Calculated properties

With PET-OMat-S (machine-learned potential), we obtain for Sr3Ga4 [Immm] a lowest optical phonon at the zone centre (negative if imaginary) of 55.17 cm⁻¹.
With GGA-PBEsol, we obtain for Ti-site Cd (Cd_Ti) (site 1 of 2) in La2Ti2SiO9 [C2/m] (on 1 of 4 sublattice sites) (remark: doubtful: the moment doesn't fit the electron count, so bands are partly filled on this k-mesh) a net spin moment of the cell of 1.528 μB and a largest spin moment on one atom of 0.202 μB.
With vdW-DF-cx, we obtain for Ca3Zn [Pnma] a density of states within about 0.4 eV of the Fermi level of 1.048 states/eV per atom.
Calculations on the (110) surface of Y8IrZn2 [C2/m] (14.5 Å film) with GGA-PBEsol yield a work function of 3.1 eV.
Calculations on CsCdVCl6 [P312] with r2SCAN+D3(BJ) yield a largest spin moment on one atom of 1.856 μB.
Calculations on Ru7B3 [P63mc] with r2SCAN+SOC yield a density of states within about 0.4 eV of the Fermi level of 0.819 states/eV per atom.
With r²SCAN, we obtain for Pb6Sn2Se2AsTe5 [Cm] (far pair) a shortest distance between the two As atoms of 7.451 Å.
With PET-OMat-S (machine-learned potential), we obtain for Rh3Cu7 [C2/m] a lowest optical phonon at the zone centre (negative if imaginary) of 72.30 cm⁻¹.
With r2SCAN+rVV10, we obtain for AgCuGa4 [P4/mmm] a density of states within about 0.2 eV of the Fermi level of 0.273 states/eV per atom.
Calculations on an ultrathin sheet of MgSnGe2O6 [R3] (1 ML) with vdW-DF2 yield a formation energy of -1.9 eV/atom.
Calculations on a neutral Mn vacancy (V_Mn) (next to 6 Mn) in Zr3Mn8Ga [P3m1] (supercell size: 36 atoms, reference: pure elements) with GGA-PBEsol yield a formation energy of 2.0 eV.
With DFT-LDA, we obtain for a film with its surfaces parallel to the (001) planes of Pt6Ni2Al (~8 Å thick, indexed on the ordered crystal's axes, outermost Pt replaced by Ir) (remark: doubtful) a work function of 5.5 eV.